NiAs-type NbS, +2% isotropic strain within the (0001) plane
functional: DFT (PBEsol)
remark: without LO-TO splitting
highest optical phonon frequency at Γ: 388 1/cm

CoNiCuAl3 [Pm]
functional: MACE-MPA-0 (machine-learned potential)
atomic volume: 12 A^3/atom

PdAu3 [P-6m2]
functional: EAM (force field)
bulk elastic modulus: 171 GPa

Ga4Te2SeS, sheet, -1% uniaxial strain along a shortest lattice vector
functional: DFT (PBE)
remark: doubtful
valence band maximum below the vacuum level: 5.4 eV

AgInCu [Imm2]
functional: DFT (PBEsol)
calculated Eg: 0.0 eV

MgSe₂Zn [P3m1, No. 156]
functional: DFT (PBEsol)
a-axis length: 4.081 Å
unit-cell edge length c: 6.707 Å
density: 4.250 g/cm3
⟨dNN⟩: 2.472 Å
shortest Mg–X distance (X in the first shell): 2.526 Å
maximum distance from Mg to its first-shell neighbors: 2.581 Å

N₅Nb₃Ti₂ [P6̄m2, No. 187], +1.6% isotropic strain within the (0001) plane
functional: MACE-MPA-0 (machine-learned potential)
E_strained − E_unstrained: 11.60 meV per atom
average in-plane stress (tensile positive): 10.79 GPa

Ru2Ni [P-3m1]
functional: DFT (PBEsol)
Debye temperature from elastic constants: 503.8 K

AlBGaN₃ [P3m1, No. 156], 2.5 GPa
functional: HSE06 hybrid DFT
calculated Eg: 4.1 eV

BaSrOSe [P4/mmm]
functional: DFT (PBE)
remark: doubtful
harmonic mean of the directional hole effective masses: 0.989 m₀

Se₂Sn₅Te₃ [R3̄m, No. 166]
functional: LDA (VWN)
calculated Eg: 0.0 eV

O₆RuSr₂Ti [P4/mmm, No. 123]
functional: DFT (PBEsol)
formation energy from the elements: -2.6 eV per atom